compound	symmetry	case	functional	remark	result
Sc2CrAuC	P4/mmm	under 4 GPa pressure	r²SCAN+SOC	-	density of electronic states g(E) within roughly 0.2 eV on either side of the Fermi level 0.413 states/eV per atom; largest orbital moment magnitude on any atom 0.034 μ_B
NaBaAgVSe4	I-4	-	r²SCAN+rVV10	-	density of electronic states g(E) within roughly 0.2 eV on either side of the Fermi level 0.432 states/eV per atom; spin polarisation near the Fermi level 98.97 %; largest atomic spin magnetic moment 1.229 μ_B
L12 TiPd3	-	(001) biaxial strain, ε = +2%	r²SCAN	-	density of electronic states g(E) within roughly 0.2 eV on either side of the Fermi level 0.515 states/eV per atom; ⟨vF⟩ 2.233 10⁵ m/s; strain energy per atom 9.003 meV atom⁻¹; mean biaxial stress (tension positive) 4.713 GPa
PdPt3Ag	C2/c	-	LDA	-	density of electronic states g(E) within roughly 0.2 eV on either side of the Fermi level 1.532 states/eV per atom
AsP	P-3m1	under 4 GPa pressure	LDA (VWN)	-	density of electronic states g(E) within roughly 0.2 eV on either side of the Fermi level 0.176 states/eV per atom; ⟨vF⟩ 8.485 10⁵ m/s
WCo2GeSi2	P4mm	-	GGA-PBEsol	-	density of electronic states g(E) within roughly 0.2 eV on either side of the Fermi level 0.647 states/eV per atom
Ti2VIr2CuGa2	P-4m2	-	r²SCAN	-	density of electronic states g(E) within roughly 0.2 eV on either side of the Fermi level 0.215 states/eV per atom; spin polarisation near the Fermi level 31.47 %; largest atomic spin magnetic moment 2.126 μ_B
Sn3Se4Te2	P-3m1	+0.8% uniaxial strain along [11-20]	rVV10	doubtful: it relaxed to a cell whose proportions differ from the given one's by over 8%	density of electronic states g(E) within roughly 0.2 eV on either side of the Fermi level 0.393 states/eV per atom; strain energy per atom 0.257 meV atom⁻¹; uniaxial stress (tension positive) 0.346 GPa
VWNbC3	Imm2	-	HSE	-	density of electronic states g(E) within roughly 0.2 eV on either side of the Fermi level 0.404 states/eV per atom
Cu3Sn	P63/mmc	+3% biaxial (11-20) strain at constant perpendicular cell length	r²SCAN	-	density of electronic states g(E) within roughly 0.2 eV on either side of the Fermi level 0.286 states/eV per atom; strain energy per atom 19.71 meV atom⁻¹; mean biaxial stress (tension positive) 6.870 GPa
Cu2MnSnTeSe3	Cm	-	LDA	-	density of electronic states g(E) within roughly 0.2 eV on either side of the Fermi level 0.192 states/eV per atom; spin polarisation near the Fermi level 12.32 %; largest atomic spin magnetic moment 4.022 μ_B
Sr2AuAl	R3m	-	OFR2	-	density of electronic states g(E) within roughly 0.2 eV on either side of the Fermi level 0.858 states/eV per atom; ⟨vF⟩ 3.690 10⁵ m/s